{"formula": "Mg3YAu4", "sg": "P4/mmm, No. 123", "xc": "DFT (LDA)", "electronic density of states near the Fermi level (within about 0.2 eV) [states/eV per atom]": 0.422}